Calculations on hexagonal ZnTe [P6422] with PBEsol yield a Hill-averaged shear modulus G_H of 29.06 GPa, a Hill-averaged Young's modulus of 74.33 GPa, a Hill-averaged Poisson ratio of 0.279, a longitudinal wave velocity of the polycrystalline aggregate of 3.856 km/s, a shear sound speed (polycrystalline) of 2.136 km/s and a Debye temperature Θ_D from the average sound velocity of 241.8 K. When ZnTe (F-43m) is measured, the shear modulus is 23 GPa (polycrystal, 298 K), the Young's modulus is 61 GPa (literature aggregate value), the Poisson's ratio is 0.31 and the longitudinal speed of sound is 3.8 km/s (298 K). When ZnTe (zincblende, F-43m) is measured, the Debye temperature is 223 K (from elastic constants, low-temperature limit).